First-principles data

a free-standing (011) film of 8 cation layers cut from polar orthorhombic (Pca21) Hf0.5Zr0.5O2, polar axis c, Hf and Zr in alternate planes, with 1 × (O²⁻ added on the positive face and O²⁻ taken off on the negative face) per 37 Å² cell by r2SCAN+rVV10 (remark: not checked against measurements; includes the effect of the field from its faces' net charge; it may have no barrier to the lower form; only metastable) => slab energy in excess of the bulk crystal divided by the total area of both surfaces 2.028 J/m2, relative energy ΔE referenced to monoclinic P21/c bulk 631.8 meV per cation, relative energy (vs. this slab's lowest-energy structure found) 54 meV per cation
slab model of the orthorhombic Pca21 ZrO2 (100) surface (free-standing, 8 cation layers), polar axis c, in-plane lattice relaxed, with areas as cut, bare by LDA on r2SCAN+rVV10 geometries (remark: not checked against measurements; the film left that phase as it relaxed, and what it became depends on the search) => slab energy in excess of the bulk crystal divided by the total area of both surfaces 1.353 J/m2, relative energy ΔE referenced to monoclinic P21/c bulk 311.8 meV per cation, size of the vacuum-level shift from one face to the other 0.00 eV
Pmn21-HfO2 (polar orthorhombic) as a freestanding (101) slab 8 cation layers thick, indexed on a 3.4 × 5.1 × 3.8 Å cell, bare, faces named by its polarization as cut by r2SCAN+rVV10 (remark: not checked against measurements; the film left that phase as it relaxed, and what it became depends on the search) => slab energy in excess of the bulk crystal divided by the total area of both surfaces 2.016 J/m2, relative energy ΔE referenced to monoclinic P21/c bulk 521.1 meV per cation, electron potential energy in vacuum outside the positive polar surface minus that outside the negative one 0.09 eV